{"formula": "delafossite ScCuO2", "sg": "R-3m", "case": "Rh substituting for Cu, 1 in 13", "xc": "r2SCAN", "substitution energy [eV]": 2.1}
{"formula": "Ga7AlP2As6", "sg": "R3m, No. 160", "case": "In_Ga (site 4 of 7), site fraction 1/21", "xc": "r²SCAN+D3(BJ)-ATM+SOC", "remark": "doubtful: it includes the strain energy of another functional's geometry", "substitution energy [eV]": 0.2}
{"formula": "PbZrO3", "sg": "Pbam, No. 55", "case": "Sb_Pb (8-fold site), site fraction 1/8", "xc": "r²SCAN+rVV10", "substitution energy [eV]": 2.2}
{"formula": "Y2Pd6B", "sg": "Fm-3m", "case": "Zn substituting for Pd, 1 in 24", "xc": "r²SCAN+rVV10", "remark": "doubtful: it includes the strain energy of another functional's geometry", "substitution energy [eV]": 1.4}
{"formula": "MgCo2P2", "sg": "I4/mmm", "case": "In substituting for Mg, 1 in 5", "xc": "vdW-DF2", "remark": "doubtful: it includes the strain energy of another functional's geometry", "substitution energy [eV]": 2.4}
{"formula": "Ta2Co3Si", "sg": "P63/mmc", "case": "Sb substituting for Si, 1 in 6", "xc": "HSE06", "substitution energy [eV]": 1.8}
{"formula": "LaPd2Al4Si", "sg": "P4/nmm, No. 129", "case": "Sn_Si, site fraction 1/4", "xc": "PET-OMAD-S (machine-learned potential)", "substitution energy [eV]": 0.4}
{"formula": "rutile-type IrO2", "case": "Cr_Ir, site fraction 1/8", "xc": "TPSS", "remark": "doubtful: it includes the strain energy of another functional's geometry", "substitution energy [eV]": -3.5}
{"formula": "HfPdIn", "sg": "P31m, No. 157", "case": "Sn_In, site fraction 1/9", "xc": "HSE06", "substitution energy [eV]": 0.0}
{"formula": "W2N3", "case": "O_N (3-fold site) in a sheet, site fraction 1/21", "xc": "HSE06", "substitution energy [eV]": -3.4}
{"formula": "KBa4Bi3O", "sg": "Fmmm, No. 69", "case": "Y_Ba, site fraction 1/16", "xc": "PBEsol", "remark": "doubtful: a missing or small moment may come from starting with too little spin, or none", "substitution energy [eV]": 0.4}
{"formula": "CoNiCuAl3", "sg": "P4mm, No. 99", "case": "Fe_Ni, site fraction 1/4", "xc": "r2SCAN", "substitution energy [eV]": 0.9}
{"formula": "CdSiN2", "sg": "Pna2_1, No. 33", "case": "P_N (site 2 of 2), site fraction 1/16", "xc": "r²SCAN+rVV10", "substitution energy [eV]": 2.4}
{"formula": "K2HTiF7", "sg": "P2_1/m, No. 11", "case": "Bi_Ti, site fraction 1/4", "xc": "r2SCAN", "substitution energy [eV]": 8.2}
{"formula": "MnPd4Cu3", "sg": "P4/mmm, No. 123", "case": "Ag_Cu (site 2 of 3), site fraction 1/12", "xc": "N12", "remark": "not the ground state; doubtful: it includes the strain energy of another functional's geometry", "substitution energy [eV]": 0.4}
{"formula": "CaSnN2", "sg": "I-42d, No. 122", "case": "C_N, site fraction 1/16", "xc": "rSCAN", "remark": "doubtful: it includes the strain energy of another functional's geometry", "substitution energy [eV]": 3.3}